First-principles data

| crystal | system | functional | remark | initial-state O 1s core-level shift (CLS) from the mean O binding energy in the defect-free film [eV] | initial-state contribution to the O 1s binding energy shift, referenced to the same atom with no defect present [eV] |
|---|---|---|---|---|---|
| InGaZnO4 (amorphous, quench rate = 3 K/ps) | O atom (bonded to 4 Zn; 3.95 Å from the defect) at an O vacancy (charge +2; the missing O was bonded to 2 In, 1 Ga and 1 Zn; nearest metals In at 2.0 Å, Zn at 2.1 Å, Ga at 2.3 Å, In at 2.8 Å and In at 2.8 Å) | r2SCAN | not checked against measurements; a learned potential made the glass; includes a lasting rearrangement of the glass; without the cell's charged background, about 0.2 eV higher per unit of positive charge; with the core hole its sign may differ | -0.47 | -0.11 |
| a-In–Ga–Zn–O with cation ratio In:Ga:Zn = 10:1:1 | O atom (bonded to 2 In and 1 Ga; 2.21 Å from the defect) at interstitial H (charge +1; as a hydroxyl; nearest metals In at 2.6 Å, In at 2.6 Å, Ga at 2.7 Å, In at 3.1 Å and Zn at 3.2 Å) | r2SCAN | not checked against measurements; a learned potential made the glass; without the cell's charged background, about 0.2 eV higher per unit of positive charge; with the core hole its sign may differ | 0.09 | 0.20 |
| a-In–Ga–Zn–O with cation ratio In:Ga:Zn = 1:2:1 | O atom (bonded to 2 Ga and 1 Zn; 2.77 Å from the defect) (the higher in shift of 2 such) at an O vacancy holding one H (charge -1; as H on metal; the missing O was bonded to 1 In, 1 Ga and 1 Zn; nearest metals Ga at 1.7 Å, In at 2.1 Å, Zn at 2.5 Å, Ga at 2.9 Å and Ga at 3.1 Å) | r2SCAN | not checked against measurements; a learned potential made the glass; it may ionize in a larger cell; metals trap two of the electrons, and in HSE06 such forms are almost never as stable as charge +1; without the cell's charged background, about 0.2 eV higher per unit of positive charge; with the core hole its sign may differ | 0.21 | 0.14 |
| amorphous Ga-Zn-O with Ga:Zn = 2:1 | O atom (bonded to 1 Ga and 2 Zn; to 2 Ga and 2 Zn without the defect; 3.99 Å from the defect) at interstitial H (charge -1; as a hydroxyl; nearest metals Ga at 2.5 Å, Ga at 2.5 Å, Zn at 2.9 Å, Ga at 3.0 Å and Ga at 3.2 Å) | r2SCAN | not checked against measurements; a learned potential made the glass; metals trap two of the electrons, and in HSE06 such forms are almost never as stable as charge +1; includes a lasting rearrangement of the glass; without the cell's charged background, about 0.2 eV higher per unit of positive charge; with the core hole its sign may differ | -0.47 | -1.17 |
| a-In–Ga–Zn–O with cation ratio In:Ga:Zn = 5:1:6 | O atom (bonded to 1 In and 3 Zn; 3.41 Å from the defect) at interstitial H (charge -1; as H on metal; nearest metals In at 1.8 Å, Zn at 2.2 Å, Zn at 2.5 Å, Zn at 3.2 Å and In at 3.3 Å) | r2SCAN | not checked against measurements; a learned potential made the glass; usually not the lowest form at this charge; without the cell's charged background, about 0.2 eV higher per unit of positive charge; with the core hole its sign may differ | 0.18 | -0.24 |
| a-In–Ga–Zn–O with cation ratio In:Ga:Zn = 3:1:2 | O atom (bonded to 3 In; 3.34 Å from the defect) at an O vacancy holding two H (charge +2; as one H on metal and a hydroxyl; the missing O was bonded to 2 In, 1 Ga and 1 Zn; nearest metals In at 2.0 Å, In at 2.2 Å, Ga at 2.2 Å, Zn at 2.9 Å and Ga at 3.4 Å) | r2SCAN | not checked against measurements; a learned potential made the glass; without the cell's charged background, about 0.2 eV higher per unit of positive charge; with the core hole its sign may differ | -0.43 | 0.28 |
| amorphous Ga-Zn-O with Ga:Zn = 1:1 | O atom (bonded to 2 Ga and 1 Zn; 3.79 Å from the defect) at interstitial H (charge -1; as a hydroxyl; nearest metals Ga at 2.4 Å, Zn at 2.4 Å, Ga at 2.7 Å, Ga at 2.8 Å and Ga at 2.8 Å) | r2SCAN | not checked against measurements; a learned potential made the glass; metals trap two of the electrons, and in HSE06 such forms are almost never as stable as charge +1; includes a lasting rearrangement of the glass; without the cell's charged background, about 0.2 eV higher per unit of positive charge; with the core hole its sign may differ | -0.21 | 0.13 |
| a-In–Ga–Zn–O with cation ratio In:Ga:Zn = 1:1:4 | O atom (bonded to 1 In, 1 Ga and 1 Zn; to 1 In, 1 Ga and 2 Zn without the defect; 3.77 Å from the defect) at interstitial H (charge +1; as a hydroxyl; nearest metals Ga at 2.4 Å, Zn at 2.6 Å, In at 2.6 Å, Ga at 3.1 Å and Ga at 3.5 Å) | r2SCAN | not checked against measurements; a learned potential made the glass; without the cell's charged background, about 0.2 eV higher per unit of positive charge; with the core hole its sign may differ | -0.19 | -0.01 |
| a-In–Ga–Zn–O with cation ratio In:Ga:Zn = 4:1:1 | O atom (bonded to 3 In and 1 Zn; 2.53 Å from the defect) at interstitial H (charge +1; as a hydroxyl; nearest metals Zn at 2.4 Å, In at 2.5 Å, In at 2.6 Å, In at 2.7 Å and In at 2.7 Å) | r2SCAN | not checked against measurements; a learned potential made the glass; without the cell's charged background, about 0.2 eV higher per unit of positive charge; with the core hole its sign may differ | 0.12 | -0.06 |
| a-In–Ga–Zn–O with cation ratio In:Ga:Zn = 2:3:1 | O atom (neighbours Ga at 1.94 Å (which has 5 O), Ga at 1.95 Å (5 O), Ga at 2.15 Å (5 O), In at 2.18 Å (5 O); 2.49 Å from the defect) at an O vacancy (charge 0; the missing O was bonded to 1 In and 2 Ga; nearest metals Ga at 1.5 Å, Ga at 1.5 Å, In at 2.3 Å, Ga at 2.7 Å and Ga at 3.5 Å) | r2SCAN | not checked against measurements; a learned potential made the glass; with the core hole its sign may differ | 0.26 | -0.37 |
| amorphous In-Ga oxide (In:Ga = 1:1) | O atom (bonded to 1 In and 2 Ga; to 1 In and 3 Ga without the defect; 2.58 Å from the defect) at an O vacancy holding two H (charge +2; as one H on metal and a hydroxyl; the missing O was bonded to 1 In and 2 Ga; nearest metals Ga at 1.8 Å, Ga at 1.9 Å, In at 2.4 Å, Ga at 3.4 Å and In at 3.8 Å) | r2SCAN | not checked against measurements; a learned potential made the glass; without the cell's charged background, about 0.2 eV higher per unit of positive charge; with the core hole its sign may differ | 0.58 | 0.30 |
| amorphous Ga-Zn-O with Ga:Zn = 1:2 | O atom (bonded to 2 Ga and 1 Zn; to 2 Ga and 2 Zn without the defect; 2.34 Å from the defect) at interstitial H (charge +1; as a hydroxyl; nearest metals Zn at 2.5 Å, Zn at 2.5 Å, Zn at 2.7 Å, Zn at 2.9 Å and Zn at 3.2 Å) | r2SCAN | not checked against measurements; a learned potential made the glass; includes a lasting rearrangement of the glass; without the cell's charged background, about 0.2 eV higher per unit of positive charge; with the core hole its sign may differ | -0.50 | -0.35 |